## oxygen vacancy near the a-SiO₂/β-Ga₂O₃(2̄01) interface, 1.0 Å into the β-Ga2O3 from interface 1, total charge 0, reaction: the O vacancy + H2 → 2 H on its cations
HSE06 hybrid DFT results
remark: one path at one site in one model; not checked against measurements
forward reaction barrier: 1.84 eV
reverse activation energy: 2.04 eV
reaction energy: -0.20 eV

## CH₃C(CH)NC(a) → CH₃CCH(a) + CN(a), CoSi(100), Co/Si termination
harmonic transition-state theory on rev-vdW-DF2 results
remark: this method missed its lab check on barriers
log10 k_fwd (s⁻¹) at 200 °C: 3.0
log10 k_fwd (s⁻¹) at 300 °C: 4.7
log10 k_fwd (s⁻¹) at 400 °C: 5.9
log10 of the reverse rate constant in s⁻¹ at 300 °C, per site at unit coverages: 7.7

## intermediate formed during Si–O scission of the SiO₂ model cluster Si(OH)₃-OSi(OH)F₂ by aqueous HF, 3 further explicit waters, etchant at 1 mol/L, associative path; at this point: adduct
ωB97M-V/SMD//B3LYP-D4 results
bond order (Wiberg) of the Si–O linkage to the departing fragment: 0.53
charge of the central Si in Knizia's intrinsic atomic orbital scheme: 1.93 e
partial charge on the leaving oxygen from intrinsic atomic orbital analysis: -1.04 e
Wiberg bond order of the new Si–F bond: 0.48

## indium gallium oxide (amorphous, 1 In per 2 Ga), O atom (bonded to 1 In and 3 Ga; 3.58 Å from the defect) at an O vacancy (charge 0; the missing O was bonded to 1 In and 2 Ga; nearest metals Ga at 1.6 Å, Ga at 1.7 Å, In at 2.2 Å, In at 3.3 Å and Ga at 3.5 Å)
LAK on r²SCAN geometries results
remark: such values missed their lab check; a learned potential made the glass
nuclear quadrupole coupling constant C_Q of ¹⁷O: 4.68 MHz